{"compound": "a single Ta adatom on Si(111), with one H on each top Si atom", "system": "including any reaction with the surface", "method": "r2SCAN+rVV10", "remark": "this method missed its lab check; it reacts with the surface, and a lower structure may well be missing", "energy gain on adsorption of an isolated atom, E(slab) + E(free atom) − E(adatom/slab) [eV]": 4.74}
{"compound": "non-crystalline In-Zn oxide of metal composition In:Zn = 5:1", "system": "In atom (bonded to 5 O; to 6 O without the defect; 2.49 Å from the defect) at an O vacancy holding one H (charge +1; as H on metal; the missing O was bonded to 3 In; nearest metals In at 2.1 Å, In at 2.3 Å, In at 2.5 Å, In at 3.1 Å and In at 3.2 Å)", "method": "r²SCAN", "remark": "not checked against measurements; a learned potential made the glass; without the cell's charged background, about 0.2 eV higher per unit of positive charge; with the core hole its sign may differ", "In 1s BE shift (initial state only) vs. mean In BE of the defect-free film [eV]": -0.06, "initial-state indium 1s core-electron binding energy minus that of the same atom without the defect [eV]": 0.41}
{"compound": "loss of Cl⁻ from GeCl2(NH3) on gas-phase electron attachment to leave neutral GeCl(NH3)", "method": "CCSD(T)//ωB97X-D3(BJ)", "remark": "not checked against measurements", "minimum energy thermochemically required for the reaction at 0 K [eV]": 0.61}
{"compound": "gas-phase ligand-exchange reaction SiHCl3 + AlI3 → SiHCl2I + AlClI2", "method": "ωB97X-D3(BJ)", "entropy change of the reaction at 298 K and 1 bar [J/(mol K)]": 22.0, "zero-point energy correction to the reaction enthalpy [kJ/mol]": -0.7}
{"compound": "[MoF2(OH)2(H2O)2]⁻ in aqueous solution", "system": "octahedrally coordinated, quartet spin state", "method": "ωB97M-V/SMD//B3LYP-D4 with no outer waters", "partial charge on Mo from IAO population analysis [e]": 1.47, "average IAO charge per F ligand [e]": -0.73, "average H2O ligand charge (IAO) [e]": 0.15, "mean IAO fragment charge per hydroxido ligand [e]": -0.65, "most positive H atomic charge (IAO) [e]": 0.435, "spin population ρs(Mo)": 2.78}
{"compound": "hydroxylated m-ZrO2(-111) surface (4.5 bridging OH/nm²)", "system": "reaction O-H* + Ru(EtCp)2 → O-Ru(EtCp)* + EtCpH (Ru(EtCp)2 = bis(ethylcyclopentadienyl)ruthenium) at a full inhibitor layer of aniline (bound by aniline + OH* → C6H6N* + H2O; 2.3 per nm²), less one molecule per cell,, A = 1.33 nm² per cell", "method": "HSE06-D3(BJ)//r2SCAN+rVV10", "remark": "not checked against measurements; the separated products may be too high", "reaction energy between isolated reactants and isolated products [eV]": 1.29}
{"compound": "gas-phase reaction CH3NCHC(CH2)OH → CH3NCHCCH + H2O", "method": "rev-vdW-DF2//PBE0-D3(BJ)", "remark": "the same calculation in ωB97M-V missed its lab check on main-group barriers", "activation enthalpy ΔH‡ at 298 K, one step [kJ/mol]": 324.1}
{"compound": "the gas-phase dissociative ionization e⁻ + SiH2FBr → SiHFBr⁺ + H + 2 e⁻", "method": "B2GP-PLYP-D3(BJ)//ωB97X-D3(BJ)", "remark": "not checked against measurements", "minimum energy thermochemically required for the reaction at 0 K [eV]": 11.74}
{"compound": "CoSi2(111) surface reaction SiCl2N(C(CH3)(NCH(CH3)2))(CH(CH3)2) → iPr-amd + SiCl2 (Si termination, all species adsorbed)", "system": "iPr-amd: N,N'-diisopropylacetamidinate", "method": "harmonic transition-state theory on r2SCAN+rVV10//rev-vdW-DF2", "remark": "the same calculation in rev-vdW-DF2 missed its lab check on barriers", "log10 of the forward rate constant in s⁻¹ at 200 °C": 2.8, "log10 of the forward rate constant in s⁻¹ at 300 °C": 4.5, "log10 of the forward rate constant in s⁻¹ at 400 °C": 5.7, "lg(k_rev/s⁻¹) at 300 °C, site-normalised, unit coverages": 2.2}
{"compound": "second transition state in the aqueous oxidation of the Si-Si bond of Si(OH)2F-SiH3 (a cluster model of silicon) by peracetic acid", "system": "3 further explicit waters, etchant at 1 mol/L, multistep oxidation; at this point: Si-O forms, Si-Si breaks, O-O breaks and H transfer", "method": "B3LYP-D4/C-PCM", "Si–Si_LG distance (LG: leaving group) [Å]": 2.428, "imaginary frequency magnitude [cm⁻¹]": 448}
{"compound": "hydroxylated alpha-phase Al2O3 (0001) with 15.3 × 10¹⁴ bridging OH groups per cm²", "system": "Hf atom (in C3H8HfN; bonded to N, and to 3 O of the surface) of the adsorbed product of the step O-H* + (O)2Hf(NEtMe)2* → (O)3Hf(NEtMe)* + HNEtMe (earlier: Hf(NEtMe)4 binds at O-H and loses NEtMe as HNEtMe, then the grafted group loses NEtMe as HNEtMe to another O-H), coverage = 0.73/nm2", "method": "r2SCAN+rVV10", "remark": "the product may have lower forms", "bond distance R(Hf–N) [Å]": 2.06, "length of the shortest bond from hafnium to surface oxygen [Å]": 1.92, "longest adsorbate–surface Hf–O bond [Å]": 1.93, "height along the surface normal, measured from the adsorbate-free slab's topmost heavy atom [Å]": 0.8}
{"compound": "a 2-atom Co cluster on bare TiC(100)", "system": "lowest form found, unreacted with the surface", "method": "RPBE", "remark": "the same calculation in r2SCAN+rVV10 missed its lab check", "island binding energy per atom with respect to well-separated adatoms (> 0 if bound) [eV]": 0.36, "energy cost of splitting off one atom as an isolated adatom [eV]": 0.71, "energy per metal atom referenced to the bulk phase of the metal [eV]": 1.43, "energy released per atom on forming the adsorbed cluster from free gas-phase atoms (positive if exothermic) [eV]": 2.93}
{"compound": "In-doped wurtzite GaN with In on 33.3% of cation sites", "system": "(0001) film, εxx = εyy = -2%, single SQS cell (Ga32In16N48)", "method": "r²SCAN", "remark": "not checked against measurements", "cell length a [Å]": 3.238, "c [Å]": 5.425}
{"compound": "the gas-phase ion-pair formation e⁻ + GeMe2(NH2) → GeMe(NH2)⁺ + CH3⁻ + e⁻", "method": "B2GP-PLYP-D3(BJ)//ωB97X-D3(BJ)", "remark": "not checked against measurements", "minimum energy thermochemically required for the reaction at 0 K [eV]": 9.62}
{"compound": "non-crystalline In-Ga oxide of metal composition In:Ga = 1:1", "system": "O atom (bonded to 3 In; to 4 In without the defect; 2.58 Å from the defect) at an O vacancy holding one H (charge +1; as H on metal; the missing O was bonded to 4 In; nearest metals In at 2.2 Å, In at 2.3 Å, In at 2.4 Å, In at 2.5 Å and In at 3.7 Å)", "method": "r²SCAN", "remark": "such values missed their lab check; a learned potential made the glass", "nuclear quadrupole coupling constant C_Q of ¹⁷O [MHz]": 3.63, "EFG asymmetry parameter η": 0.81}
{"compound": "F on O's site in amorphous In-Ga-Zn oxide (In:Ga:Zn = 1:1:4)", "system": "at an O site originally bonded to Ga at 1.85 Å, Ga at 1.85 Å, Zn at 1.92 Å", "method": "r²SCAN", "remark": "a learned potential made the glass; not checked against measurements; one site in one model; the ion has left its site, so it's more like an interstitial near a neutral vacancy; includes a lasting rearrangement of the glass", "trap depth Ec − Et (+/−) [eV]": -0.74}